Calculated properties

hydroxylated m-HfO2(-111) with terminal and bridging OH coverages of 2.3 and 2.3 nm⁻², surface Hf atom (bonded to 6 O, and to O of the adsorbate; 2.0 Å below the adsorbate-free surface's top heavy atom) beside intact adsorbed acetone, adsorption density 0.76 nm⁻² by r2SCAN ΔSCF on r2SCAN+rVV10 geometries (remark: its lab check passed, but had no case like this; its calibration, in a metal, may not carry over; a bond of the surface opens; less sure for a transition metal in a compound) => EB(Hf 4f7/2) (adsorbate-free surface E_vac = 0, calibrated to one experimental line) 21.30 eV
LaZn5 (P6/mmm), at the r2SCAN equilibrium geometry by HSE06 => Fermi velocity averaged over the Fermi surface 7.21 ×10⁵ m/s
cation-codoped polar orthorhombic HfO2 containing Ba (3.12% of cation sites) and Nb (6.25% of cation sites), stress-free, one Hf29Nb2BaO64 SQS, monodomain, 1 = long axis, 3 = polarization direction with fluorite as the nonpolar reference by r2SCAN+rVV10 (remark: not checked against measurements) => stiffness tensor element c44 92 GPa, stiffness tensor element c55 92 GPa, stiffness tensor element c66 130 GPa
4H-silicon carbide (P63mc), V_C-Cl_C complex, h-site C next to h-site C, N↑ − N↓ equivalent to 1 μB with defect charge +2 and 0 μB with defect charge +1, not the ground-state form but a metastable one at charge +2 by HISS (remark: such barriers missed their lab check, and real ones can be far lower) => classical activation energy for electron capture at charge +2, from the CC diagram 1.73 eV, electron capture barrier from Marcus theory (initial charge state +2) 0.95 eV, classical thermal barrier for hole capture from the 1D configuration-coordinate model, starting charge state +1 1.07 eV, hole capture barrier from Marcus theory (initial charge state +1) 0.44 eV
clean Ir(111) surface, Zn atom (in CH3Zn; bonded to C, and to 3 Ir of the surface) of reacted ZnMe2 (split into CH3Zn (on Ir) and CH3 (on Ir)), adsorption density 0.98 nm⁻² by r2SCAN on r2SCAN+rVV10 geometries (remark: other products may be lower) => Zn Bader charge (ground state) 0.65 e, Bader charge on Zn in the core-hole state, including the charge of the hole 1.04 e, change in adsorbate Bader electron population from the ground state to the core-hole state (overestimates electron transfer) 0.66
dissociation of adsorbed NH2N into adsorbed NH2 and adsorbed N on the N-terminated (10-11) surface of ε-TaN by harmonic transition-state theory on RPBE//rev-vdW-DF2 => log10 k_fwd (s⁻¹) at 200 °C 9.8, log10 k_fwd (s⁻¹) at 300 °C 10.4, log10 k_fwd (s⁻¹) at 400 °C 10.9, log10(k_rev/s⁻¹) at 300 °C, per site at unit coverages -9.1
a parallel bilayer of InSe sliding from AbbA BccB to AbbA CaaC stacking, under a vertical pressure of 0.5 GPa, sites lettered from the bottom, anions in capitals by optB86b-vdW (remark: the same calculation in r2SCAN+rVV10 missed its lab check; sensitive to the choice of valence shells) => FK-model width of a shear domain boundary 2.95 nm
a free-standing (111) film of 8 cation layers cut from polar orthorhombic (Pca21) Hf0.5Zr0.5O2, polar axis c, Hf and Zr in alternate planes, with 4 H2O taken up on each face per 45 Å² cell by r2SCAN+rVV10 (remark: not checked against measurements) => bulk-referenced out-of-plane strain between cation planes 1 and 2 (labeled from the face with positive bound polarization charge) 0.9 %, bulk-referenced out-of-plane strain between cation planes 2 and 3 (labeled from the face with positive bound polarization charge) 0.6 %, bulk-referenced out-of-plane strain between cation planes 3 and 4 (labeled from the face with positive bound polarization charge) 0.6 %, bulk-referenced out-of-plane strain between cation planes 4 and 5 (labeled from the face with positive bound polarization charge) 0.6 %, bulk-referenced out-of-plane strain between cation planes 5 and 6 (labeled from the face with positive bound polarization charge) 0.7 %, bulk-referenced out-of-plane strain between cation planes 6 and 7 (labeled from the face with positive bound polarization charge) 0.6 %
a-InGaZnO4 (low density, 4.75 g/cc), O atom (bonded to 2 Ga and 2 Zn at 1.88 to 2.35 Å), melt-quench model no. 8, without defects by r2SCAN with semicore states (remark: such values missed their lab check; a learned potential made the glass; the sign means little, as η is near 1) => ¹⁷O quadrupolar coupling constant C_Q 3.51 MHz
amorphous SiO2 (densified), one triplet O2 molecule, most stable site in a single supercell, center 2.47 Å from the nearest unperturbed host atom, shortest guest–host distance d(O–O) = 2.65 Å, static by r2SCAN+rVV10 (remark: the glass is a bond-switching model; the search can miss sites where the gas takes an electron or reacts) => atoms-in-molecules (AIM) net molecular charge -0.04 e, fraction of the free-molecule spin retained on the molecule 0.98, molecular bond length 1.224 Å, max. atomic displ. (host atoms) 0.19 Å, glass strain energy 0.08 eV
wurtzite AlN alloyed with Sc at 41.7% of cation sites, where Sc-containing and Sc-free basal cation planes alternate, monodomain state, Al28Sc20N48 cell at its equilibrium lattice parameters by r2SCAN => stiffness tensor element c11 293 GPa, stiffness tensor element c12 128 GPa, stiffness tensor element c13 130 GPa, stiffness tensor element c33 221 GPa, stiffness tensor element c44 81 GPa
a-In–Ga–Zn–O with cation ratio In:Ga:Zn = 1:3:6, Zn atom (bonded to 4 O; 3.25 Å from the defect) at interstitial H (charge +1; as a hydroxyl; nearest metals Ga at 2.3 Å, Zn at 2.5 Å, In at 2.6 Å, In at 2.9 Å and Ga at 2.9 Å) by r2SCAN (remark: such values missed their lab check; a learned potential made the glass) => C_Q(⁶⁷Zn) 28.3 MHz, ηQ 0.31
Ru (ruthenium) (P63/mmc), interstitial B at the prismatic ⟨a⟩ edge dislocation, Burgers vector b = 1/3⟨11-20⟩, dislocation line ∥ [0001], glide plane (1-100), defect spacing along the line 8.5 Å by PBEsol (remark: the same calculation in r2SCAN missed its lab check in other metals) => defect–dislocation binding energy, positive for attraction 2.20 eV
gas-phase reaction W(C2Me2)(CO)5 → W(C2Me2)(CO)4 + CO, C2Me2: 2-butyne by a collision-limit estimate on PBE0-D3(BJ) (remark: not checked against measurements) => log₁₀ of the upper-bound high-pressure-limit rate coefficient in s⁻¹ at 200 °C 8.1, log₁₀ of the upper-bound high-pressure-limit rate coefficient in s⁻¹ at 300 °C 9.6, log₁₀ of the upper-bound high-pressure-limit rate coefficient in s⁻¹ at 400 °C 10.7
reaction SiH(OH)2-SiH3 + HF (Si-Si cleavage, aqueous, Si cluster model), 3 additional explicit water molecules, 1 M etchant, associative mechanism by LC-ωPBE-D3(BJ)/SMD//B3LYP-D4 (remark: this method missed its lab check; the change with temperature is unreliable) => log10 of the pseudo-first-order Eyring rate constant per bond in s⁻¹ at 80 °C and 1 mol/L etchant -1.4
diamond cubic silicon (Fd-3m), V_Si-Al_Si complex, charge 0, spin 1/2, about C2h symmetry, nucleus: Si with 3 Si at 2.36 to 2.40 Å and 1 Al at 2.77 Å, with the most spin, mean of 2 alike by HSE06 (remark: sensitive to the k-mesh) => spin density integrated over the atom's Voronoi cell 0.176 electrons, PAW-sphere s spin population of the atom 0.019 electrons, atomic p spin population ρp (PAW sphere) 0.065 electrons